crystal  symmetry  method  calculated band gap [eV]
Al4CS2O2  Cmc21  DD-RSH-CAM  3.52